Computed values

Compound	Case	Theory	Remark	Substitution energy (S taken from gaseous H2S minus H2, Ti returned to solid Ti) [eV]
Si-terminated (021) surface of C49-TiSi2 containing one S-on-Ti point defect at a depth of 4.2 Å	setting a < c < b, S not retained on the lattice site	RPBE on rescaled rev-vdW-DF2 geometries	the same calculation in rev-vdW-DF2 missed its lab check on pure metals; the real surface would probably be partly covered by its own adatoms	4.65